According to PBEsol, CaCdSi₂O₆ (space group #15) has a minimum optical phonon frequency ω_min at the Γ point (imaginary modes negative) of 74.60 cm-1, a mean clamped-ion dielectric constant of 3.292 and a zero-frequency electronic refractive index (directional average) of 1.815.
At the MEAM (force field) level, Fe₃Co₂Ni₇ (space group #115) shows a minimum optical phonon frequency ω_min at the Γ point (imaginary modes negative) of 103.8 cm-1.
According to SevenNet-l3i5 (machine-learned potential), HfZr (space group #187) (under biaxial strain of -1% in the (0001) plane) has a minimum optical phonon frequency ω_min at the Γ point (imaginary modes negative) of 60.86 cm-1.
At the PBEsol level, MgCd2S3 (space group Imm2) (on the lattice of MgCd2Se3) shows a minimum optical phonon frequency ω_min at the Γ point (imaginary modes negative) of 56.63 cm-1, a mean clamped-ion dielectric constant of 5.579 and a zero-frequency electronic refractive index (directional average) of 2.362.
According to LDA, a sheet of MoSSe has a minimum optical phonon frequency ω_min at the Γ point (imaginary modes negative) of 209.4 cm-1.
According to PBE, Li₂ZnOSe (space group #123) (ε_[100] = -1.2%, uniaxial) has a minimum optical phonon frequency ω_min at the Γ point (imaginary modes negative) of -30.36 cm-1.
At the PBE level, Ga₂AlN₂Sb (space group #156) shows a minimum optical phonon frequency ω_min at the Γ point (imaginary modes negative) of 37.98 cm-1.
According to PBE, KNaVNbO₆ (space group #47) has a minimum optical phonon frequency ω_min at the Γ point (imaginary modes negative) of -567.6 cm-1.